First-principles data

[r2SCAN] Mo2RhPt (Pmm2, No. 25): ⟨V_Bader⟩(Mo) = 13.2 Å^3, ⟨V_Bader⟩(Rh) = 15.4 Å^3, ⟨V_Bader⟩(Pt) = 17.3 Å^3
[r2SCAN+rVV10] YAgTeSe (P21, No. 4): cell volume per atom = 27 Å³/atom
[r2SCAN+rVV10 shifted to the HSE06 gap] RbKPoSe4 (Cm): static index of refraction (electronic only) = 2.72, electronic dielectric constant = 7.41, n(589 nm) = 3.33, birefringence Δn at long wavelengths = 0.386, birefringence at 589 nm = 0.287, absorption threshold for vertical transitions at α = 1 μm⁻¹ = 1.83 eV
[r2SCAN] Mn3Ru (Immm, No. 71): ⟨V_Bader⟩(Mn) = 12.2 Å^3, ⟨V_Bader⟩(Ru) = 18.7 Å^3
[r2SCAN+U+rVV10] CsKMoBr6 (P312, No. 149): total magnetic moment per atom = 0.0 μ_B/atom
[r2SCAN] CsRb2Ca2F7 (I4/mmm, No. 139): hole effective mass in the ab plane = 12 m0
[r2SCAN+rVV10] C8H7CdFO6 (P-1): average Bader charge of Cd = 1.43 e, average Bader charge of H = 0.40 e, average Bader charge of C = 0.49 e, average Bader charge of O = -1.25 e, average Bader charge of F = -0.69 e
[r2SCAN+rVV10] RbCmSe4 (P4/nbm, No. 125): m_n* parallel to the (001) plane = 0.37 m0, effective electron mass in the c direction = 3.4 m0
[r2SCAN] ZrPdPt4 (Cmcm): C_abs/V of a small sphere in water (400–700 nm) = 11 μm²/μm³, C_abs/V of a small sphere in water (700–1350 nm) = 3.9 μm²/μm³
[r2SCAN] Ca3Rh2Zn3 (Pnma): ρλ along the worst axis = 32.3 ×10⁻¹⁶ Ω m²
[r2SCAN] K3GaH6 (Cmc21): energy above the convex hull = 27 meV atom⁻¹, crystal binding energy relative to isolated atoms = 2.18 eV atom⁻¹, ρ = 1.84 g/cm³
[r2SCAN+rVV10] C4H6CuN3 (I-42d, No. 122): copper electric field gradient (V_zz) = 16.5 ×10²¹ V/m², copper electric field gradient (EFG) asymmetry parameter = 0.19, magnitude of the Cu quadrupole coupling constant = 87.9 MHz, highest NQR transition frequency for Cu = 44.2 MHz